First-principles data

* Hf2Ni4ZnIn (#164): MACE-MPA-0 (machine-learned potential) Voigt–Reuss–Hill shear modulus 55.78 GPa, Young's modulus (Voigt–Reuss–Hill average) 148.4 GPa, C11 218.9 GPa, C12 110.1 GPa, C13 102.7 GPa, C33 242.1 GPa
* BaCaCoN2 (C2/m), S substituting for N (5-fold site), 8.33% S: HSE06 hybrid DFT M_tot per cell 11 μB, largest single-site spin moment (m_max) 1.813 μB
* zinc telluride (#181), Zn-site Ni, 1 in every 12 substituted: MS-PBEl (remark: doubtful: it includes the strain energy of another functional's geometry) substitution energy E_sub 1.12 eV
* strontium stannate (#74): r2SCAN meta-GGA lattice parameter a 5.727 Å, unit cell dimension b 8.065 Å, c 5.774 Å, ρ_calc 6.334 g/cc, mean NN distance 2.149 Å, mean Sn–neighbor distance (6 nearest neighbors) 2.059 Å; vs experiment: SrSnO3 (orthorhombic, Pnma): density = 6.56 g/cm³ (powder, X-ray density)